DFT results

## orthorhombic Zr2MoGe6 in C222
r2SCAN results
mean Bader charge (Zr): 1.39 e
mean Bader charge (Mo): 0.40 e
mean Bader charge (Ge): -0.53 e

## monoclinic SbAsSe3 in P21/m
r2SCAN+rVV10 results
mean Bader charge (Sb): 0.96 e
mean Bader charge (As): 0.61 e
mean Bader charge (Se): -0.52 e

## Cu5Al2Si in Pbam
r2SCAN results
mean Bader charge (Cu): -0.54 e
mean Bader charge (Al): 1.70 e
mean Bader charge (Si): -0.73 e

## SrSn2Cl6·5H2O in C2/c
r2SCAN+rVV10 results
mean Bader charge (Sr): 1.70 e
mean Bader charge (Sn): 1.34 e
mean Bader charge (O): -1.25 e
mean Bader charge (H): 0.61 e
mean Bader charge (Cl): -0.71 e

## tetragonal Au2Al2Bi in I4/mmm
r2SCAN results
mean Bader charge (Au): -2.09 e
mean Bader charge (Al): 1.86 e
mean Bader charge (Bi): 0.46 e

## trigonal Sr3Cu2Cd2As4 in P-3m1
r2SCAN results
mean Bader charge (Sr): 1.43 e
mean Bader charge (Cu): -0.11 e
mean Bader charge (Cd): 0.49 e
mean Bader charge (As): -1.27 e

## orthorhombic K2ZrSe3 in Cmcm
r2SCAN+rVV10 results
mean Bader charge (K): 0.83 e
mean Bader charge (Zr): 1.96 e
mean Bader charge (Se): -1.21 e

## orthorhombic RhPd5Sn2 in Pbam
r2SCAN results
mean Bader charge (Rh): -0.32 e
mean Bader charge (Pd): -0.29 e
mean Bader charge (Sn): 0.87 e

## Mn3Cr2Si3O12 in Ia-3d
r2SCAN+U results
mean Bader charge (Mn): 1.59 e
mean Bader charge (Cr): 1.94 e
mean Bader charge (Si): 3.30 e
mean Bader charge (O): -1.55 e

## double hexagonal close-packed La
r2SCAN results
mean Bader charge (La): 0.00 e

## tetragonal Ca2CuAu3Zn4 in P-4m2
r2SCAN results
mean Bader charge (Ca): 1.45 e
mean Bader charge (Cu): -0.15 e
mean Bader charge (Au): -1.16 e
mean Bader charge (Zn): 0.18 e

## SmOF in Pnma
r2SCAN results
mean Bader charge (Sm): 2.23 e
mean Bader charge (O): -1.38 e
mean Bader charge (F): -0.85 e

## orthorhombic NiIn3 in Pnma
r2SCAN results
mean Bader charge (Ni): -0.55 e
mean Bader charge (In): 0.18 e

## orthorhombic SrIn4Ge2 in Cmmm
r2SCAN results
mean Bader charge (Sr): 1.42 e
mean Bader charge (In): 0.06 e
mean Bader charge (Ge): -0.83 e

## triclinic MnMo2F12 in P-1
r2SCAN+U+rVV10 results
mean Bader charge (Mn): 1.72 e
mean Bader charge (Mo): 2.99 e
mean Bader charge (F): -0.64 e

## tetragonal Sc2TiIr3 in P4/mmm
r2SCAN results
mean Bader charge (Sc): 1.62 e
mean Bader charge (Ti): 1.61 e
mean Bader charge (Ir): -1.62 e

## NiTcO5 in C2/c
r2SCAN+U results
mean Bader charge (Ni): 1.46 e
mean Bader charge (Tc): 2.62 e
mean Bader charge (O): -0.82 e

## tetragonal VNi15Si4 in P4/mmm
r2SCAN results
mean Bader charge (V): 1.17 e
mean Bader charge (Ni): -0.19 e
mean Bader charge (Si): 0.43 e

## monoclinic Rb3YTh2Te6 in C2/m
r2SCAN+rVV10 results
mean Bader charge (Rb): 0.76 e
mean Bader charge (Y): 1.78 e
mean Bader charge (Th): 1.91 e
mean Bader charge (Te): -1.31 e

## monoclinic MoOF4 in P21/c
r2SCAN+rVV10 results
mean Bader charge (Mo): 3.04 e
mean Bader charge (O): -0.66 e
mean Bader charge (F): -0.60 e

## hexagonal CaNi2Al9 in P6/mmm
r2SCAN results
mean Bader charge (Ca): 1.37 e
mean Bader charge (Ni): -4.72 e
mean Bader charge (Al): 0.90 e

## orthorhombic CaRh2Al10 in Cmcm
r2SCAN results
mean Bader charge (Ca): 1.31 e
mean Bader charge (Rh): -4.59 e
mean Bader charge (Al): 0.79 e

## monoclinic NiSnTe4 in P2/m
r2SCAN+rVV10 results
mean Bader charge (Ni): 0.11 e
mean Bader charge (Sn): 0.78 e
mean Bader charge (Te): -0.22 e

## monoclinic Tl3Bi2MnSe6 in C2/m
r2SCAN+rVV10 results
mean Bader charge (Tl): 0.55 e
mean Bader charge (Bi): 1.13 e
mean Bader charge (Mn): 1.19 e
mean Bader charge (Se): -0.85 e

## orthorhombic Sc2PtSb in Amm2
r2SCAN results
mean Bader charge (Sc): 1.63 e
mean Bader charge (Pt): -1.92 e
mean Bader charge (Sb): -1.33 e

## rhombohedral Sr2La3Co4FeO15 in R3m
r2SCAN+U results
mean Bader charge (Sr): 1.63 e
mean Bader charge (La): 2.18 e
mean Bader charge (Co): 1.61 e
mean Bader charge (Fe): 1.95 e
mean Bader charge (O): -1.21 e

## EuAu5Ga in I-4m2
r2SCAN results
mean Bader charge (Eu): 1.48 e
mean Bader charge (Au): -0.43 e
mean Bader charge (Ga): 0.67 e

## cubic YMgRhCu in F-43m
r2SCAN results
mean Bader charge (Y): 1.60 e
mean Bader charge (Mg): 1.53 e
mean Bader charge (Rh): -2.05 e
mean Bader charge (Cu): -1.08 e

## LaAgSn2 in Cmcm
r2SCAN results
mean Bader charge (La): 1.46 e
mean Bader charge (Ag): -0.38 e
mean Bader charge (Sn): -0.54 e

## hexagonal Hf2ZrB6 in P6/mmm
r2SCAN results
mean Bader charge (Hf): 1.70 e
mean Bader charge (Zr): 1.62 e
mean Bader charge (B): -0.83 e

## orthorhombic SrNi2Ga5 in Immm
r2SCAN results
mean Bader charge (Sr): 1.37 e
mean Bader charge (Ni): -0.69 e
mean Bader charge (Ga): 0.00 e

## Hf3ZrN2 in P-3m1
r2SCAN results
mean Bader charge (Hf): 1.02 e
mean Bader charge (Zr): 1.26 e
mean Bader charge (N): -1.96 e